With MGGAC, we obtain for the (110) surface of Ta4W4Mo3 (C2/m) (8.9 Å film) a N(E) within ~0.2 eV of E$_F$ of 0.718 states/eV per atom. Calculations on the trigonal Au1 Bi2 Cu3 Sn2(11$\bar{2}$0) surface (P3m1) (10.7 Å thin film) with HSE yield a N(E) within ~0.2 eV of E$_F$ of 0.324 states/eV per atom. Calculations on AlSnS2 (I4/mcm) with v2-sregTM yield a N(E) within ~0.2 eV of E$_F$ of 0.326 states/eV per atom. With HSE, we obtain for the tetragonal hafnium diantimonide(101) surface (I4/mcm) (4.5 Å thin film) a N(E) within ~0.2 eV of E$_F$ of 0.584 states/eV per atom. Calculations on the rhombohedral Cu1 La2 Ni1 O6(11$\bar{2}$0) surface (R$\bar{3}$) (8.2 Å thin film) with GGA-PBEsol yield a N(E) within ~0.2 eV of E$_F$ of 0.408 states/eV per atom. With HSE12s, we obtain for a slab model of the (100) surface of Al1 Zn1 Zr2 (t$_{film}$ ≈ 11 Å, surface ∥ parent {110}_tet, In replacing the outermost Al) a N(E) within ~0.2 eV of E$_F$ of 0.721 states/eV per atom. With HSE12s, we obtain for orthorhombic Ag7 Pt3 (Pmm2) a N(E) within ~0.2 eV of E$_F$ of 0.371 states/eV per atom. With SCAN+rVV10, we obtain for tetragonal Ho1 Pd2 Si2 (I4/mmm) a N(E) within ~0.2 eV of E$_F$ of 0.621 states/eV per atom, a spin polarization near the Fermi level of -26.51 % and a maximum local spin moment of 3.931 μ_B. Experimentally, it has an ordered moment of 7.7 μB (for Ho). Calculations on Mn2VS4 (C2/m) with HSE yield a N(E) within ~0.2 eV of E$_F$ of 0.233 states/eV per atom, a spin polarization near the Fermi level of 100 % and a maximum local spin moment of 4.313 μ_B. Calculations on V2CuGa (P21/m) with GGA-PBEsol yield a N(E) within ~0.2 eV of E$_F$ of 0.617 states/eV per atom, a Voigt–Reuss–Hill shear modulus of 62.32 GPa, a Hill-averaged Young's modulus of 165.8 GPa, a Poisson's ratio (Voigt–Reuss–Hill average) of 0.330, a longitudinal acoustic velocity (polycrystalline average) of 5.711 km/s and a transverse elastic wave velocity in the polycrystal of 2.877 km/s. With r²SCAN, we obtain for the tetragonal Mg1 Mn1 Si1(100) surface (P4/nmm) (3.8 Å thin film) a N(E) within ~0.2 eV of E$_F$ of 0.436 states/eV per atom, a spin polarization near the Fermi level of -15.54 % and a maximum local spin moment of 3.822 μ_B. Calculations on the trigonal In2 Mg1 Rh3(10$\bar{1}$0) surface (P$\bar{3}$m1) (15.5 Å thin film) with r²SCAN yield a N(E) within ~0.2 eV of E$_F$ of 0.381 states/eV per atom. With optB88-vdW, we obtain for the (10-11) surface of PtCu6 (R-3m) (6.9 Å film) a N(E) within ~0.2 eV of E$_F$ of 0.322 states/eV per atom. With rMS-RPBEl, we obtain for the tetragonal Ca1 Ni4 Sb2(100) surface (P4$_2$/mnm) (11.3 Å thin film) a N(E) within ~0.2 eV of E$_F$ of 0.829 states/eV per atom. Calculations on the (10-10) surface of Ti5Si (R32) (8.6 Å film) with GGA-PBEsol yield a N(E) within ~0.2 eV of E$_F$ of 1.277 states/eV per atom. Calculations on a slab model of the (11$\bar{2}$0) surface of Ba2 Pt1 (thickness ≈ 9 Å) with GGA-PBEsol yield a N(E) within ~0.2 eV of E$_F$ of 0.619 states/eV per atom. Calculations on the (101) surface of Ca2Rh (I4/mcm) (6.9 Å film) with GGA-PBEsol yield a N(E) within ~0.2 eV of E$_F$ of 0.875 states/eV per atom. With r2SCAN+SOC, we obtain for trigonal In2 Te1 (P$\bar{3}$m1) a N(E) within ~0.2 eV of E$_F$ of 0.302 states/eV per atom and a mean Fermi velocity ⟨v$_F$⟩ of 7.882 10⁵ m/s. With r2SCAN+D3(BJ)-ATM, we obtain for the (10-10) surface of ScAuIn (P63/mmc) (8.3 Å film) a N(E) within ~0.2 eV of E$_F$ of 0.592 states/eV per atom. With optB86b-vdW, we obtain for a slab model of the (001) surface of Au2 Ni1 Zn2 (~11 Å thick, indexed on the ordered crystal's axes) a N(E) within ~0.2 eV of E$_F$ of 0.449 states/eV per atom. Calculations on the (110) surface of CrPt5 (P4/mmm) (5.7 Å film) with GGA-PBEsol (remark: doubtful) yield a N(E) within ~0.2 eV of E$_F$ of 1.338 states/eV per atom, a spin polarization near the Fermi level of 6.90 % and a maximum local spin moment of 2.795 μ_B. Calculations on the cubic Ag1 Cu1 Hf1 In1(110) surface (F$\bar{4}$3m) (13.8 Å thin film) with MS1 (remark: doubtful: the cells may differ in a second way, such as a distortion that only some of them made, so their differences needn't come from the stated change) yield a N(E) within ~0.2 eV of E$_F$ of 0.416 states/eV per atom. Calculations on the tetragonal Ir3 Rh5(110) surface (P4/mmm) (3.8 Å thin film) with optB88-vdW yield a N(E) within ~0.2 eV of E$_F$ of 2.027 states/eV per atom. Calculations on orthorhombic Ge1 O1 Zr3 (Cmcm) with GGA-PBEsol yield a N(E) within ~0.2 eV of E$_F$ of 0.408 states/eV per atom, a Voigt–Reuss–Hill shear modulus of 81.72 GPa, a Hill-averaged Young's modulus of 210.2 GPa, a Poisson's ratio (Voigt–Reuss–Hill average) of 0.286, a longitudinal acoustic velocity (polycrystalline average) of 6.087 km/s and a transverse elastic wave velocity in the polycrystal of 3.331 km/s.